Simulation summary

cubic KMgF<sub>3</sub>(100) with a defect chalcopyrite ZnIn<sub>2</sub>Se<sub>4</sub>(100) overlayer; r2SCAN+rVV10 with HSE06 band edges; valence band offset of the film with respect to the substrate 2.41 eV; conduction band offset of the film with respect to the substrate -5.57 eV
Al<sub>x</sub>Ga<sub>1−x</sub>N (x = 0.1875)/In<sub>0.3125</sub>Al<sub>0.1875</sub>Ga<sub>0.5</sub>N heterostructure on GaN(10−10); HSE06 + spin-orbit coupling (remark: this method failed a lab check: barrier for holes); valence band offset of the first layer with respect to the second layer -0.298 eV
SrSnO3/SrHf0.25Sn0.75O3 on Sr0.5Pb0.5HfO3(001); a dielectric-dependent hybrid + spin-orbit coupling; valence band offset of the first layer with respect to the second layer -0.00306 eV; calculated band gap E<sub>g</sub> of the first layer 4.06 eV; calculated band gap E<sub>g</sub> of the second layer 5.12 eV
(11-22)-oriented hexagonal vanadium diboride surface; r2SCAN; surface energy σ 2.4 J/m2
Fm-3m Pb(110) on Pnnm CaCl2(010); r2SCAN+rVV10; smallest cross-interface atomic separation 3.13 Å; interfacial dipole -0.475 eV
bilayer with BN on top of ZrSe<sub>3</sub>; r2SCAN+rVV10; binding energy per unit area 15.7 meV/Å²; interlayer distance 3.51 Å; interfacial dipole -0.111 eV
cubic GaAs(110) with a hexagonal YSF(10-10) overlayer; r2SCAN+rVV10 with HSE06 band edges; valence band offset of the film with respect to the substrate -1.88 eV; conduction band offset of the film with respect to the substrate 0.345 eV
hexagonal ZnO(11-20) deposited on anosovite-type Ta<sub>3</sub>N<sub>5</sub>(110); r2SCAN+rVV10; work of separation per unit area 1.61 J/m2; smallest cross-interface atomic separation 1.97 Å; interfacial dipole 0.191 eV
hexagonal MoSe<sub>2</sub>(0001) with an ε-ZnO<sub>2</sub>H<sub>2</sub>(010) overlayer; r2SCAN+rVV10 with HSE06 band edges; valence band offset of the film with respect to the substrate -2.21 eV; conduction band offset of the film with respect to the substrate 1.31 eV
P-3m1 ZrS2(0001) on P-3m1 SrMg2Sb2(0001); r2SCAN+rVV10 with HSE06 band edges; valence band offset of the film with respect to the substrate -1.16 eV; conduction band offset of the film with respect to the substrate -0.785 eV
B3 beryllium telluride; HSE06 with spin-orbit coupling where it matters, averaged at 300 K, over all directions; average effective mass of holes with the HSE06 hybrid functional 0.38 m_e
orthorhombic BaI<sub>2</sub>(101) deposited on cubic InP(110); r2SCAN+rVV10; work of separation per unit area 0.413 J/m2; smallest cross-interface atomic separation 2.97 Å; interfacial dipole -0.559 eV
InAs<sub>1−x</sub>P<sub>x</sub> (x = 0.6875)/InP heterostructure on GaP<sub>0.25</sub>Sb<sub>0.75</sub>(110); HSE06 + spin-orbit coupling; conduction band offset of the second layer with respect to the first layer 0.0941 eV; valence band offset of the first layer with respect to the second layer 0.147 eV; calculated band gap E<sub>g</sub> of the first layer 1.01 eV; calculated band gap E<sub>g</sub> of the second layer 1.25 eV
Fm-3m Au(110) on I-42d CuAlTe2(110); r2SCAN+rVV10 (remark: this method failed a lab check: work of separation); work of separation per unit area 1.24 J/m2
tetragonal BaCu<sub>2</sub>O<sub>2</sub>(001) covered by cubic ZrRh<sub>3</sub>(100), fit 2; r2SCAN+rVV10 with HSE06 band edges (remark: this method failed a lab check: a barrier's change between two metals on one substrate); n-type SBH 0.301 eV; p-type SBH 2.28 eV
tetragonal Mo<sub>3</sub>B<sub>2</sub>(110) deposited on hexagonal CrSi<sub>2</sub>(10-10); r2SCAN+rVV10; smallest cross-interface atomic separation 2.07 Å
Fm-3m Ag(100) on I-42m Cu2WS4(001); r2SCAN+rVV10 with HSE06 band edges (remark: this method failed a lab check: a barrier's change between two metals on one substrate); n-type SBH 0.480 eV; p-type SBH 1.82 eV
cubic La<sub>2</sub>O<sub>3</sub>(110) with a cubic BP(110) overlayer; r2SCAN+rVV10 with HSE06 band edges; valence band offset of the film with respect to the substrate 0.964 eV; conduction band offset of the film with respect to the substrate -2.00 eV
film of Mg<sub>3</sub>Ti on a-ZrO<sub>2</sub>; r2SCAN (remark: a learned potential made the glass); work function of the metal surface exposed by separating the interface 3.51 eV
CdSe/Zn<sub>0.1875</sub>Cd<sub>0.625</sub>Mg<sub>0.1875</sub>Se heterostructure on Zn<sub>0.125</sub>Cd<sub>0.875</sub>Se(001); HSE06 + spin-orbit coupling; conduction band offset of the second layer with respect to the first layer 0.299 eV; valence band offset of the first layer with respect to the second layer 0.143 eV; calculated band gap E<sub>g</sub> of the first layer 1.37 eV; calculated band gap E<sub>g</sub> of the second layer 1.82 eV
I4/mmm ZrH2(101) on P63/mmc Ru(0001), fit 3; r2SCAN+rVV10; work of separation per unit area 3.60 J/m2; smallest cross-interface atomic separation 1.79 Å; work function difference (film minus the substrate) -1.33 eV
cubic BaSnO<sub>3</sub>(110) with an orthorhombic K<sub>2</sub>S<sub>3</sub>(100) overlayer; r2SCAN+rVV10 with HSE06 band edges; valence band offset of the film with respect to the substrate 2.28 eV; conduction band offset of the film with respect to the substrate 2.06 eV
orthorhombic RuP<sub>2</sub>(010) with a rhombohedral Ga<sub>2</sub>O<sub>3</sub>(0001) overlayer; r2SCAN+rVV10 with HSE06 band edges; valence band offset of the film with respect to the substrate -3.46 eV; conduction band offset of the film with respect to the substrate 0.124 eV
orthorhombic Ba<sub>2</sub>ZnBi<sub>2</sub>(010) deposited on rhombohedral MgPdF<sub>6</sub>(01-12); r2SCAN+rVV10; work of separation per unit area 3.05 J/m2; smallest cross-interface atomic separation 2.13 Å; interfacial dipole -4.41 eV
hexagonal ScB<sub>2</sub>(10-11) deposited on cubic SrTiO<sub>3</sub>(110); r2SCAN+rVV10; smallest cross-interface atomic separation 1.44 Å; interfacial dipole -0.102 eV
F-43m InAs(100) on P4mm BaTiO3(100); r2SCAN+rVV10; work of separation per unit area 0.736 J/m2; smallest cross-interface atomic separation 2.24 Å; interfacial dipole 0.463 eV
cubic Ca<sub>3</sub>SnO(110) covered by tetragonal Nb<sub>3</sub>B<sub>2</sub>(100); r2SCAN+rVV10 with HSE06 band edges (remark: this method failed a lab check: a barrier's change between two metals on one substrate); n-type SBH 0.458 eV; p-type SBH -0.217 eV
rhombohedral GeSb<sub>2</sub>Te<sub>4</sub>(0001) with a monoclinic BiVO<sub>4</sub>(010) overlayer; r2SCAN+rVV10 with HSE06 band edges; valence band offset of the film with respect to the substrate -2.88 eV; conduction band offset of the film with respect to the substrate 0.0345 eV
monolayer SnSe2 on Ga(010); r2SCAN+rVV10 with HSE06 band edges (remark: the sheet didn't stay whole; this method failed a lab check: a barrier's change between two contacts, against spectra); n-type SBH 0.324 eV; p-type SBH 1.11 eV
SrHfO<sub>3</sub>/KTa<sub>x</sub>Nb<sub>1−x</sub>O<sub>3</sub> (x = 0.5) heterostructure on SrHfO<sub>3</sub>(001); a dielectric-dependent hybrid + spin-orbit coupling; valence band offset of the first layer with respect to the second layer -0.607 eV; calculated band gap E<sub>g</sub> of the first layer 6.44 eV; calculated band gap E<sub>g</sub> of the second layer 3.10 eV
hexagonal Hf(10-10) deposited on orthorhombic Ag<sub>2</sub>BaSnS<sub>4</sub>(001), fit 2; r2SCAN+rVV10; smallest cross-interface atomic separation 2.45 Å; interfacial dipole -0.481 eV
bilayer Nb<sub>3</sub>SBr<sub>7</sub>; r2SCAN+rVV10 (remark: this method failed a lab check: normal stiffness); normal stiffness K<sub>n</sub> 54.1 GPa/nm